Calculations on W2RhIr9 (space group P4/mmm) with DFT-r2SCAN yield a states at Fermi level with spin-orbit coupling of 0.75 per eV per atom and a cohesive energy with spin-orbit coupling of 6.72 eV/atom.

Calculations on orthorhombic Al9Au2Ba3 (space group Immm, no. 71) with DFT-r2SCAN yield a states at Fermi level with spin-orbit coupling of 0.26 per eV per atom.

With DFT-r2SCAN, we obtain for tetragonal SnIn9Mg2 (space group P4/mmm, no. 123) a states at Fermi level with spin-orbit coupling of 0.37 per eV per atom.

Calculations on tetragonal Pt9Pd2Rh (space group P4/mmm, no. 123) with DFT-r2SCAN yield a states at Fermi level with spin-orbit coupling of 1.62 per eV per atom.

With r2SCAN+U, we obtain for monoclinic Ni3SbP4O16 (space group Pm, no. 6) a states at Fermi level with spin-orbit coupling of 0.07 per eV per atom.

With DFT-r2SCAN, we obtain for tetragonal Pt3Mn (space group I4/mmm, no. 139) a states at Fermi level with spin-orbit coupling of 0.65 per eV per atom and a cohesive energy with spin-orbit coupling of 5.14 eV/atom.

With DFT-r2SCAN, we obtain for orthorhombic AlPd8Sb2 (space group Immm, no. 71) a states at Fermi level with spin-orbit coupling of 0.31 per eV per atom.

With DFT-r2SCAN, we obtain for Mg2Ag3Au4 (space group C2/m) a states at Fermi level with spin-orbit coupling of 0.24 per eV per atom.

Calculations on monoclinic NpPaCs2S4 (space group P2/m, no. 10) with r2SCAN+rVV10 yield a states at Fermi level with spin-orbit coupling of 0.40 per eV per atom.

Calculations on tetragonal Sn3Zn4MgBa2 (space group P-4m2, no. 115) with DFT-r2SCAN yield a states at Fermi level with spin-orbit coupling of 0.32 per eV per atom.

Calculations on tetragonal AuRuBaP (space group P4/nmm, no. 129) with DFT-r2SCAN yield a states at Fermi level with spin-orbit coupling of 0.36 per eV per atom.

With DFT-r2SCAN, we obtain for Nb2RhPt6 (space group C2/m) a states at Fermi level with spin-orbit coupling of 0.53 per eV per atom and a cohesive energy with spin-orbit coupling of 6.02 eV/atom.

Calculations on monoclinic Bi3Ba2Sb2 (space group C2/m, no. 12) with r2SCAN+rVV10 yield a states at Fermi level with spin-orbit coupling of 0.42 per eV per atom.

Calculations on Ca2TiPt7P3 (space group I-4m2) with DFT-r2SCAN yield a states at Fermi level with spin-orbit coupling of 0.44 per eV per atom and a cohesive energy with spin-orbit coupling of 5.26 eV/atom.

Calculations on Hf2CoZn (space group P4/mmm) with DFT-r2SCAN yield a states at Fermi level with spin-orbit coupling of 0.84 per eV per atom and a cohesive energy with spin-orbit coupling of 4.84 eV/atom.

Calculations on Hf6MnRu5 (space group Immm) with DFT-r2SCAN yield a states at Fermi level with spin-orbit coupling of 0.20 per eV per atom and a cohesive energy with spin-orbit coupling of 6.56 eV/atom.